First-principles data

Calculations on GaLa2Pt [P21/m, #11] with r²SCAN+SOC yield a near-Fermi-level density of states (DOS, window half-width ≈ 0.2 eV) of 0.801 states/eV per atom.
With PBEsol, we obtain for Ge2Ni3PtSi2 [P4mm, #99] a near-Fermi-level density of states (DOS, window half-width ≈ 0.4 eV) of 0.305 states/eV per atom.
With vdW-DF2, we obtain for Al8Fe3RuTi4 [P-43m, #215] (remark: doubtful: the gap is so narrow that the bands may be inverted) an average electron effective mass of 3.70 m_e.
With r²SCAN+D3(BJ)-ATM, we obtain for a neutral Ti monovacancy in InPd2SbTi2 [Fdd2, #43] (24-atom cell) (remark: doubtful: the moment doesn't fit the electron count, so bands are partly filled on this k-mesh) a total spin magnetic moment of the cell of 3.438 μ_B and a maximum site-projected spin moment of 0.546 μ_B.
Calculations on BCGa2V4 [Pm, #6] with SevenNet-l3i5 (machine-learned potential) yield an excess enthalpy over a mechanical mixture of R3m V2GaC and R3m V2GaB of 0.630 meV/atom.
Calculations on ZrCo2P2 [P-3m1] with LDA yield a near-Fermi-level density of states (DOS, window half-width ≈ 0.2 eV) of 0.845 states/eV per atom.
With OFR2, we obtain for GeMo2SiV12 [Fm-3, #202] a formation enthalpy of -0.2 eV/atom.
With rev-vdW-DF2, we obtain for an ultrathin sheet of Al2Br3P3Si2 [P31m, #157] (3 layers) a computed minimum direct band gap of 1.813 eV.